{"formula": "amorphous In-Ga-O with In:Ga = 2:1", "case": "In atom (bonded to 5 O; 2.29 Å from the defect) at an O vacancy (charge +2; the missing O was bonded to 4 In; nearest metals In at 2.2 Å, In at 2.3 Å, In at 2.3 Å, In at 2.5 Å and In at 3.6 Å)", "xc": "LAK on r²SCAN geometries", "remark": "such values missed their lab check, which had only other elements; a learned potential made the glass", "nuclear quadrupole interaction constant C_Q(¹¹⁵In) [MHz]": 106}
{"formula": "amorphous In-Ga-O with In:Ga = 1:1", "case": "In atom (bonded to 5 O at 2.09 to 2.20 Å), defect-free, quenched sample 6", "xc": "HSE06 on r²SCAN geometries", "remark": "such values missed their lab check, which had only other elements; a learned potential made the glass", "nuclear quadrupole interaction constant C_Q(¹¹⁵In) [MHz]": 190}
{"formula": "amorphous In-Zn-O with In:Zn = 2:1", "case": "In atom (bonded to 6 O at 2.16 to 2.33 Å), defect-free, quenched sample 3", "xc": "HSE06 on r²SCAN geometries", "remark": "such values missed their lab check, which had only other elements; a learned potential made the glass; the sign means little, as η is near 1", "nuclear quadrupole interaction constant C_Q(¹¹⁵In) [MHz]": -143}
{"formula": "a-In2O3", "case": "In atom (bonded to 6 O; 2.76 Å from the defect) at interstitial H (charge -1; as H on metal; nearest metals In at 1.7 Å, In at 2.2 Å, In at 2.6 Å, In at 2.8 Å and In at 2.9 Å)", "xc": "LAK on r²SCAN geometries", "remark": "such values missed their lab check, which had only other elements; a learned potential made the glass; usually not the lowest form at this charge", "nuclear quadrupole interaction constant C_Q(¹¹⁵In) [MHz]": 143}
{"formula": "amorphous In-Ga-Zn oxide (In:Ga:Zn = 10:1:1)", "case": "In atom (bonded to 6 O; to 5 O without the defect; 2.54 Å from the defect) at interstitial H (charge +1; as a hydroxyl; nearest metals In at 2.5 Å, In at 2.6 Å, In at 2.6 Å, In at 2.8 Å and In at 3.1 Å)", "xc": "HSE06 on r²SCAN geometries", "remark": "such values missed their lab check, which had only other elements; a learned potential made the glass; includes a lasting rearrangement of the glass; the sign means little, as η is near 1", "nuclear quadrupole interaction constant C_Q(¹¹⁵In) [MHz]": -146}
{"formula": "amorphous In-Zn oxide (In:Zn = 5:1)", "case": "In atom (bonded to 6 O; 2.96 Å from the defect) at interstitial H (charge -1; as H on metal; nearest metals In at 1.8 Å, In at 1.9 Å, In at 3.0 Å, In at 3.5 Å and Zn at 3.6 Å)", "xc": "LAK on r²SCAN geometries", "remark": "such values missed their lab check, which had only other elements; a learned potential made the glass; usually not the lowest form at this charge", "nuclear quadrupole interaction constant C_Q(¹¹⁵In) [MHz]": -231}